DFT results

## barium copper oxide BaCu2O2 (I41/amd, No. 141)
r2SCAN results
electron effective mass: 0.37 m0

## MgTl2CdF6 (P4/mmm), at 6 GPa
PBEsol results
electron effective mass: 0.44 m0

## indium gallium cadmium oxide InGaCdO4 (R3m, No. 160), fixed InGaZnO4 cell
LDA results
electron effective mass: 0.20 m0

## zinc-blende InP, shear strain of +4.5% between the [001] and [110] directions
GLLB-SC results
electron effective mass: 0.08 m0
experiment: unstrained InP (zincblende, F-43m): electron mass 0.08 m_e (298 K)

## C6H13ClN2 (Cmc21, No. 36), external pressure of 2 GPa
rVV10 results
remark: doubtful: two programs disagree under rVV10
electron effective mass: 1.10 m0

## GeSi5 (P-3m1, No. 164), +2% [0001] uniaxial strain
r2SCAN results
electron effective mass: 0.27 m0

## C20H16Br2 (P-1, No. 2), -1.5% (001) biaxial strain
rVV10 results
electron effective mass: 1.45 m0

## Pd2TeSeO6 (Cm), -1% uniaxial strain along [010]
HSE06 results
electron effective mass: 0.79 m0

## Zn7S3Se4 (Imm2, No. 44)
PBEsol results
electron effective mass: 0.12 m0

## cubic NaNbO3
PBEsol results
remark: doubtful
electron effective mass: 0.39 m0

## SbI3Cl8 (P-1, No. 2)
LDA results
electron effective mass: 1.42 m0

## Tl2PdF3Br (Amm2), +6.75% shear strain between [001] and [100]
r2SCAN results
electron effective mass: 0.96 m0

## C9H5N (P-1, No. 2)
HLE16 results
remark: doubtful
electron effective mass: 3.73 m0

## Li5PTe (P4/mmm, No. 123), fixed Li5PSe cell
WC results
electron effective mass: 0.44 m0

## rhombohedral KNbO3, -3% (11-20) biaxial strain
WC results
electron effective mass: 0.40 m0

## C9Fe3O9Te2 (P-1, No. 2), external pressure of 1 GPa
r2SCAN+rVV10 results
remark: doubtful
electron effective mass: 4.07 m0

## Al4CO4 (Cmc21, No. 36), +1% [001] uniaxial strain
r2SCAN+D4 results
electron effective mass: 0.40 m0

## Na2H4ScO4Cl (P4/nmm, No. 129)
PBEsol results
electron effective mass: 0.49 m0

## MnH12TeO9 (R3, No. 146), external pressure of 3 GPa
PBEsol+U results
electron effective mass: 1.68 m0

## Li2TeCl6 (P-31c, No. 163)
r2SCAN results
electron effective mass: 1.67 m0

## scandium silver selenide ScAgSe2 (P-3m1, No. 164), (10-10) biaxial strain, ε∥ = +2.25%, ε⊥ = 0
HSE06 results
remark: doubtful
electron effective mass: 0.68 m0

## CsGeO6Cl (P312, No. 149), +1.6% [11-20] uniaxial strain, lateral dimensions fixed
mBEEF results
electron effective mass: 0.73 m0

## Mg2SiO4 (I-42d, No. 122)
r2SCAN results
electron effective mass: 0.41 m0

## magnesium gallium oxide MgGa2O4 (Pnma, No. 62)
PBEsol results
electron effective mass: 0.26 m0